First-principles data

1. M-yttrium tantalate [No. 15], Pd dopant on a Ta site, 1 in every 4 substituted: r²SCAN net magnetic moment of the simulation cell (spin only) 1 μB, largest single-site spin moment (m_max) 0.291 μB
2. TiNiCuAl [No. 216], (110) slab, 10.4 Å thick: r2SCAN+rVV10 density of states N(E) averaged over approximately EF ± 0.2 eV 0.584 states/eV per atom
3. MgCu2SiS4 [No. 31], Ge dopant on a Si site, 1 in every 4 substituted: PET-OMAD-S (machine-learned potential) substitution energy E_sub 0.9 eV
4. Mg3La3Ir2Au [P-62m], (10-10) surface, 6.5 Å film: r²SCAN theoretical E_gap 0.0 eV
5. Bi3SbSe3 [No. 11], As dopant on a Bi site (next to 1 Sb and 5 Se), 1 in every 12 substituted: r²SCAN (remark: doubtful: the cells may differ in a second way, such as a distortion that only some of them made, so their differences needn't come from the stated change) theoretical maximum bandgap in the neighbourhood of the Fermi energy 0.762 eV, theoretical gap between the highest occupied and lowest unoccupied levels 0.762 eV
6. Ca2Au2PSb [No. 156], neutral P vacancy, pure-element reservoirs, 24-atom supercell: r²SCAN defect formation enthalpy ΔHf 2.1 eV
7. Ca2Al2Se5 [No. 164], Ge dopant on an Al site, 1 in every 8 substituted: rev-vdW-DF2 (remark: doubtful: the moment doesn't fit the electron count, so bands are partly filled on this k-mesh) net magnetic moment of the simulation cell (spin only) 0.556 μB, largest single-site spin moment (m_max) 0.098 μB
8. Hf2RhNiCu2Al2 [No. 115]: r²SCAN density of states N(E) averaged over approximately EF ± 0.4 eV 0.487 states/eV per atom